1. OH-terminated amorphous HfO2 (6.7 OH nm⁻²), reaction Hf(NMe2)4 → HfC8H24N4(H)* (in which the surface's O-H bond parts, with what it took from the surface in brackets; Hf(NMe2)4 = tetrakis(dimethylamido)hafnium) at a full inhibitor layer of (3-aminopropyl)triethoxysilane (bound by APTES + H* → SiC7H18NO2* + C2H6O; 1.7 per nm²), simulation cell cross-section 1.19 nm²: ωB97M-V//r2SCAN+rVV10 (remark: not checked against measurements; one patch of a glass that a learned potential made) adsorbed-product state energy with respect to the isolated reactants -0.80 eV